Calculated properties

Zr2Zn [I4/mmm], (101) surface by DFT-r2SCAN => surface energy 1.84 J/m2
AgAl5S8 [F-43m] by r2SCAN+rVV10 => shear modulus 37 GPa, Young's modulus 98 GPa
Ba3Fe2O6 [I4/mmm] by DFT-r2SCAN => computed band gap 1.74 eV
1T-platinum(IV) sulfide by TASK => computed excess of the least direct gap over the band gap in TASK 0.21 eV
AgSSb [Pnma] by DFT-HSE06 => computed least direct gap 0.86 eV
Li3CrV4O8 [C2/m] by r2SCAN+U => largest atomic moment 2.42 μB, magnetisation 0.24 T, lead of parallel spins over the best other order -110 meV per magnetic atom
AgInTe4Zn2 [I-42m], temperature: 300, mass of: Ag, mass: 63.5 by Boltzmann equation in r2SCAN, with Ag's mass set to 63.5 => mean lattice thermal conductivity at 300 K by the Boltzmann equation in r2SCAN, with one element's mass changed 5.04 W/(m K), lattice thermal conductivity in its best direction at 300 K by the Boltzmann equation in r2SCAN, with one element's mass changed 5.13 W/(m K), lattice thermal conductivity in its worst direction at 300 K by the Boltzmann equation in r2SCAN, with one element's mass changed 4.86 W/(m K), ratio of the best direction's lattice thermal conductivity to the worst's at 300 K by the Boltzmann equation in r2SCAN, with one element's mass changed 1.06, mean lattice thermal conductivity with one isotope of each element at 300 K by the Boltzmann equation in r2SCAN, with one element's mass changed 5.10 W/(m K), mean width of the phonons, as a share of their frequency, at 300 K by the Boltzmann equation in r2SCAN, with one element's mass changed 1.58 %
BeTe2Zn [P-4m2] by HSE06+D3 => net moment 0.00 μB/atom
Bi17W3O33 [P1] by r2SCAN+U with the gap of HSE06, with independent particles => film's extinction coefficient k at 365 nm 0.32, film's refractive index n at 365 nm 3.05
Al4Mo [Cmmm] by G₀W₀@r2SCAN => lifetime of electrons at 2 eV by G0W0 4.9 fs, inelastic mean free path of electrons at 2 eV by G0W0 2.71 nm, inelastic mean free path of electrons at 5 eV by G0W0 1.4 nm, lifetime of holes at 2 eV by G0W0 3.6 fs, inelastic mean free path of holes at 2 eV by G0W0 1.5 nm
cubic zirconium mononitride by DFT-PBEsol => net moment 0.00 μB/atom
AsPSnZn [I212121] by DFT-r2SCAN => volume 23.9 Å³/atom